First-principles data

CsGd(SO4)2 (space group No. 155) by DFT (r2SCAN) => largest local moment 6.87 Bohr magnetons, saturation magnetic polarisation Js 0.40 T, E(lowest non-FM order) − E(FM) 0.0 meV per magnetic atom
Ba3UAs4 (space group No. 217) by DFT (PBE) => largest local moment 1.35 Bohr magnetons, saturation magnetic polarisation Js 0.00 T, absolute DOS spin polarization at EF 0.0 %, E(lowest non-FM order) − E(FM) -12 meV per magnetic atom
NaEuAlNbO6 (space group No. 8) by DFT (r2SCAN) => largest local moment 6.01 Bohr magnetons, absolute DOS spin polarization at EF 99 %
Na5Cr2Nb3O10 (space group No. 187) by DFT (r2SCAN) => largest local moment 2.41 Bohr magnetons, saturation magnetic polarisation Js 0.00 T, E(lowest non-FM order) − E(FM) -35 meV per magnetic atom